First-principles data

Formula & System & Theory & Remark & Result \\
\hline
reaction N2* → 2 N* on Al-terminated γ-TiAl(110) & - & harmonic transition-state theory on RPBE//rev-vdW-DF2 & - & log10 k$_{fwd}$ (s⁻¹) at 200 °C 10.5; log10 k$_{fwd}$ (s⁻¹) at 300 °C 10.9; log10 k$_{fwd}$ (s⁻¹) at 400 °C 11.2; log10 of the reverse rate coefficient in s⁻¹ per surface site at 300 °C, for unit coverages of the reacting species -13.5; log10 of the reactive sticking coefficient at 300 °C -3.7 \\
the reaction MoOF* → MoF* + O* on Mo(110) precovered with 7.1 N per nm² & 1.12 nm² cell & harmonic transition-state theory on optB88-vdW//rev-vdW-DF2 & the same calculation in rev-vdW-DF2 missed its lab check on clean surfaces' barriers; the layer rearranges into a higher form than its reference, and a lower one may exist; the barrier may be too high, as the path starts above the reactants' lowest state; the saddle has no imaginary mode on a rigid slab & log10 k$_{fwd}$ (s⁻¹) at 200 °C 8.4; log10 k$_{fwd}$ (s⁻¹) at 300 °C 9.1; log10 k$_{fwd}$ (s⁻¹) at 400 °C 9.6; log10 of the reverse rate coefficient in s⁻¹ per surface site at 300 °C, for unit coverages of the reacting species 4.0 \\
HCOO* → HCO* + O* on Ru(10-11) & - & harmonic transition-state theory on r²SCAN+rVV10//rev-vdW-DF2 & the same calculation in rev-vdW-DF2 missed its lab check on barriers & log10 k$_{fwd}$ (s⁻¹) at 200 °C 5.0; log10 k$_{fwd}$ (s⁻¹) at 300 °C 6.3; log10 k$_{fwd}$ (s⁻¹) at 400 °C 7.2; log10 of the reverse rate coefficient in s⁻¹ per surface site at 300 °C, for unit coverages of the reacting species -0.2 \\
splitting of adsorbed TaNCl$_{2}$ into adsorbed TaNCl and one chlorine adatom on the nitrogen-terminated (10-11) plane of epsilon-phase TaN & - & harmonic transition-state theory on optB88-vdW//rev-vdW-DF2 & the same calculation in rev-vdW-DF2 missed its lab check on barriers; no saddle, as the path falls straight to the products & log10 k$_{fwd}$ (s⁻¹) at 200 °C 8.5; log10 k$_{fwd}$ (s⁻¹) at 300 °C 9.2; log10 k$_{fwd}$ (s⁻¹) at 400 °C 9.7; log10 of the reverse rate coefficient in s⁻¹ per surface site at 300 °C, for unit coverages of the reacting species 8.3 \\